{"formula": "C₁₃H₁₁Br₂N₂Sb", "sg": "Cm, monoclinic", "case": "+2% (001) biaxial strain", "xc": "LDA", "calculated smallest direct gap [eV]": 1.970}
{"formula": "Hg2Cd3Se3Te2", "sg": "Cm", "case": "on the lattice of Hg2Zn3Se3Te2", "xc": "HSE06", "calculated band gap E_g [eV]": 0.9}
{"formula": "MgHg2SSe2", "sg": "Cmc21", "xc": "mBEEF", "directionally averaged hole effective mass (harmonic mean) [m₀]": 0.297}
{"formula": "C₃H₃BrN₂O₃", "sg": "P2₁/m, monoclinic", "case": "under 4 GPa", "xc": "r²SCAN+rVV10", "atomic volume [Å^3/atom]": 10}
{"formula": "Mn1 Sn2 Te4", "sg": "C2/m, monoclinic", "case": "spin spiral with a rotation angle of 120°", "xc": "PBEsol", "total magnetic moment per atom [μB per atom]": 0.0}
{"formula": "SiCl3", "sg": "R-3", "case": "at 1.5 GPa", "xc": "HSE06+D3", "calculated band gap E_g [eV]": 6.2}
{"formula": "Ti3ZrBi2P2", "sg": "P3m1", "case": "P3m1 order with 27% unlike pairs", "xc": "r2SCAN", "atomic volume [Å^3/atom]": 20}
{"formula": "Hf3 S2 Se4 Ta1 Te2", "sg": "P3m1, trigonal", "xc": "r²SCAN+D3(BJ)", "D_calc [g/cc]": 7.543, "mean nearest-neighbour (NN) spacing [angstrom]": 2.648, "lattice parameter a [angstrom]": 3.615, "mean bond length between the Hf site and its 6 nearest neighbours [angstrom]": 2.693}